DFT results

Zr4AgAu3Zn8 [Imm2] by r2SCAN+rVV10+SOC => density of states within about 0.4 eV of the Fermi energy 0.445 states/eV per atom